First-principles data

formula; space group; case; method; remark; substitution energy [eV]
SnPbMgS3; #156; Ge incorporated on the Sn sublattice (Ge_Sn), sublattice concentration 1/4; PET-OMat-S+D3(BJ) (machine-learned potential); -; 0.52
MoCo3Si4; R3; Al substituting for Si (next to 6 Co, 1 Mo and 6 Si), 1 in 16; DFT-PBEsol; -; 0.28
AuYLaSi3; #69; Cd incorporated on the Au sublattice (Cd_Au), sublattice concentration 1/4; PET-OMAD-S (machine-learned potential); -; 1.63
Au2Ti; #139; Pt incorporated on the Ti sublattice (Pt_Ti), sublattice concentration 1/9; r²SCAN+rVV10; -; 2.08
Al2NP; P3m1; Se substituting for P (site 2 of 2), 1 in 8; DFT-HSE06; doubtful: it includes the strain energy of another functional's geometry; 0.39
Ta2S; -; Cl substituting for S in a sheet, 1 in 8; DFT-PBEsol; -; 0.80
Zn2Cd4STe5; #8; Sb incorporated on the Te sublattice (Sb_Te) (site 1 of 5), sublattice concentration 1/15; DFT-HSE06; doubtful: it includes the strain energy of another functional's geometry; 2.04
La4SbAs2Te; #10; Br incorporated on the Te sublattice (Br_Te), sublattice concentration 1/4; SevenNet-l3i5 (machine-learned potential); -; -0.20
Fe2Si; #164; Bi incorporated on the Si sublattice (Bi_Si), sublattice concentration 1/12; DFT-r2SCAN; -; 4.22
Nb3Sb2Te5; #217; Sn incorporated on the Sb sublattice (Sn_Sb), sublattice concentration 1/8; DFT-HSE06; doubtful: it includes the strain energy of another functional's geometry; 0.93
AgCuAl2; P3m1; Ga substituting for Al (next to 3 Ag and 9 Al), 1 in 18; DFT-r2SCAN; -; 0.17
AlZr3C2 MAX phase; #194; Mg incorporated on the Al sublattice (Mg_Al), sublattice concentration 1/6; DFT-PBEsol; -; 1.01
Rh6IrSc; #225; Lu incorporated on the Sc sublattice (Lu_Sc), sublattice concentration 1/4; BLYP; doubtful: it includes the strain energy of another functional's geometry; 0.56
Sn4Ti6Zr; #12; Sb incorporated on the Sn sublattice (Sb_Sn) (12-fold site), sublattice concentration 1/12; PET-OMat-S (machine-learned potential); -; -0.30
La2AuGa7; P-4m2; Ag substituting for Au, 1 in 4; DFT-r2SCAN; -; 0.67
Rh2CuSe4; #141; Ti incorporated on the Rh sublattice (Ti_Rh), sublattice concentration 1/8; PET-OMAD-S (machine-learned potential); -; -2.36